DFT results

PBEsol on HSE06 geometries predicts that the point defect Pt_Ti in rutile (TiO2) (charge -1, spin 1/2, about D2h symmetry, nucleus: Ti with 6 O at 1.88 to 1.99 Å, 3.58 Å from the atom with the most spin, mean of 4 alike) (remark: not checked against measurements) has a quadrupole coupling eQVzz/h of ⁴⁷Ti of -23.1 MHz.

r²SCAN on HSE06 geometries predicts that a nearest-neighbor Ti_Hf–V_Si pair in HfSiO4 (No. 141) (charge -1, spin 1/2, about C2v symmetry, nucleus: Ti with 6 O at 1.75 to 2.37 Å, part of the defect, 3.43 Å from the atom with the most spin) (remark: not checked against measurements) has a quadrupole coupling eQVzz/h of ⁴⁷Ti of -21.6 MHz.

r²SCAN on HSE06 geometries predicts that the point defect Cr_Ti in antiferrodistortive TiSrO3 (charge -1, spin 3/2, about C1 symmetry, nucleus: Ti with 6 O at 1.86 to 2.05 Å, 3.84 Å from the atom with the most spin, mean of 3 alike) (remark: not checked against measurements; some of the distortion may be the host's own; its structure isn't quite that of the measured centre) has a quadrupole coupling eQVzz/h of ⁴⁷Ti of 3.45 MHz.

r²SCAN on HSE06 geometries predicts that S on O's site next to Ti on Hf's site in monoclinic HfO2 (P21/c) (charge -2, spin 1, on the O site with 3 Hf at a mean 2.08 Å, about C1 symmetry, nucleus: Ti with 6 O at 2.16 to 2.31 Å and 1 S at 2.33 Å, part of the defect and with the most spin) (remark: not checked against measurements) has a quadrupole coupling eQVzz/h of ⁴⁷Ti of -34.2 MHz.

DD-PBE0 on HSE06 geometries gives a nearest-neighbor F_O–Ti_Zr pair in monoclinic ZrO2 (No. 14) (charge -1, spin 1, on the O site with 3 Zr at a mean 2.09 Å, about C1 symmetry, nucleus: Ti with 6 O at 2.14 to 2.29 Å and 1 F at 2.20 Å, part of the defect and with the most spin) (remark: not checked against measurements) a quadrupole coupling eQVzz/h of ⁴⁷Ti of 19.7 MHz.

HSE06 predicts that O on C's site next to Ti on Si's site in 4H-SiC (P63mc) (4H polytype, charge +1, spin 1/2, on the hexagonal site of C and the quasi-cubic site of Si, about Cs symmetry, nucleus: Ti with 3 C at 2.00 to 2.14 Å and 1 O at 2.13 Å, part of the defect and with the most spin) (remark: not checked against measurements) has a quadrupole coupling eQVzz/h of ⁴⁷Ti of -30.0 MHz and a field-gradient asymmetry η of 0.64.